Simulation summary

PW6B95-D3(BJ)//ωB97X-D3(BJ) gives the reactant complex of the gas-phase ligand exchange SiF4 + Si(CH3)3(N(CH3)2) → SiF3N(CH3)2 + SiF(CH3)3 (singlet) (remark: not checked against measurements) a H_rel (298 K, separated reactants as zero) of -34.8 kJ/mol.

r2SCAN+rVV10 on r2SCAN geometries gives the recoil ejection of Si from the surface of α-cristobalite SiO2(101) with 4.9 F per nm², then modified (O replaced by 2 F: 0.6 per nm²) (kick along the outward normal to the Si atom and not to its ligands, which has 2 Si-O and 2 Si-F bonds to the surface or its ligands and lies 1.00 Å below the highest atom, 1.63 nm² cell at 0 K) (remark: not checked against measurements) a frozen-geometry removal energy E_rem of neutral Si of 23.10 eV.